Calculated properties

crystal  space group  theory  result
AcAg(SeO3)2  R-3  r2SCAN shifted to the HSE06 gap  index of refraction at 589 nm for light polarized perpendicular to the c-axis 1.95; n (E ∥ c, λ = 589 nm) 1.81
CdIBr  P3m1  r2SCAN shifted to the HSE06 gap + spin-orbit coupling  direct optical absorption onset E<sub>onset</sub> at 1 μm⁻¹ 3.28 eV; calculated offset of the absorption onset above the band gap 0.43 eV; direct optical absorption onset E<sub>onset</sub> at 10 μm⁻¹ 3.94 eV; optical absorption coefficient for vertical transitions at a wavelength of 589 nm 0.00 per μm; ideal solar cell efficiency for a 0.5 μm thick absorber with direct absorption only 3.2 %
MnPd<sub>3</sub>Ga<sub>2</sub>  P4/mmm  r2SCAN  Mn 3d projected DOS at the Fermi level (states/eV per Mn atom) 0.21; Pd 4d projected DOS at the Fermi level (states/eV per Pd atom) 0.25; Ga 4s projected DOS at the Fermi level (states/eV per Ga atom) 0.094; Ga 4p projected DOS at the Fermi level (states/eV per Ga atom) 0.28
Sc<sub>3</sub>HfZn<sub>2</sub>  P4/mmm  r2SCAN  Sc–Zn nearest-neighbor distance 2.87 Å; Sc–Hf nearest-neighbor distance 3.20 Å
Cs2PuSe2Cl2  I4/mmm  r2SCAN+rVV10  E<sub>f</sub> -1.9 eV per atom
Pt5Ag2ZnB2  P4/mbm  r2SCAN  bare conduction-electron plasma energy E<sub>p</sub> 4.44 eV; smallest principal Drude plasma energy ħω_p 3.92 eV; lowest plasmon energy 15.61 eV; plasmonic quality factor −ε<sub>1</sub>/ε<sub>2</sub> at 633 nm 0.26; solar energy absorption of an opaque layer 39 %; luminous transmittance of a 10 nm thick film 28 %
TaNbMn<sub>2</sub>  Fm-3m  r2SCAN  Nb–Mn nearest-neighbor distance 2.64 Å; Ta–Mn nearest-neighbor distance 2.64 Å
SrLaZnGa  F-43m  r2SCAN  density of states at the Fermi level 0.45 per eV per atom